Calculated properties

1. Ca2MgCu3 (P63/mmc): PBEsol formation energy -0.04 eV atom⁻¹
2. Au₄GaK (Cmcm): r2SCAN formation energy -0.24 eV atom⁻¹
3. Ba₂O₆PdTe (Fm3̄m): HSE06 formation energy -1.75 eV atom⁻¹
4. Br₆PbPt (P4₂/m): r2SCAN formation energy -0.65 eV atom⁻¹
5. SrCaO2 (Fd-3m): r2SCAN+rVV10 formation energy -3.13 eV atom⁻¹
6. Ta3CN (Cmcm): r2SCAN+rVV10 formation energy -0.72 eV atom⁻¹
7. Cl₂I₂MnTi (C2/c): r2SCAN+U+rVV10 formation energy -1.33 eV atom⁻¹
8. ZrC (P63/mmc): r2SCAN formation energy -0.70 eV atom⁻¹; vs measured: ZrC (Fm-3m): formation enthalpy -44.1 kcal/mol (298 K)
9. PbI₂ (plumbous iodide) (Fm3̄m): r2SCAN+rVV10 formation energy -0.62 eV atom⁻¹; vs measured: PbI2 (P-3m1): formation enthalpy -41.77 kcal/mol (298 K)
10. HMnO₄P (Cm): r2SCAN+U formation energy -2.14 eV atom⁻¹
11. BaZrF₆ (barium fluorozirconate) (Fm3̄m): PBE formation energy -3.85 eV atom⁻¹
12. TiBO3 (C2/c): r2SCAN+U+rVV10 formation energy -2.96 eV atom⁻¹
13. TiNbMo (Pmn21): r2SCAN formation energy -0.06 eV atom⁻¹
14. Be₃Ni (P4/mmm): r2SCAN formation energy -0.27 eV atom⁻¹
15. V2B2N (R-3m): PBE formation energy -0.79 eV atom⁻¹
16. CoMgMn₂ (P4/mmm): PBE formation energy 0.26 eV atom⁻¹
17. Fr2MnTeO6 (P-6m2): r2SCAN+U formation energy -1.61 eV atom⁻¹
18. Li2YBiI6 (P21/m): r2SCAN+D4 formation energy -1.23 eV atom⁻¹
19. AsI₃K₆ (P3̄m1): PBE formation energy -0.98 eV atom⁻¹
20. CsGeBr₃ (cesium tribromogermanate) (Pmn2₁): r2SCAN+rVV10 formation energy -1.21 eV atom⁻¹
21. ordered MgTe₀.₅Se₀.₅ (R32): HSE06+D3 formation energy -0.99 eV atom⁻¹
22. O₂PdRb₂ (Immm): PBE formation energy -0.94 eV atom⁻¹
23. AuCClO (Cmcm): r2SCAN+rVV10 formation energy -0.53 eV atom⁻¹
24. Ba₂FeNdO₅ (Ima2): r2SCAN+U formation energy -2.85 eV atom⁻¹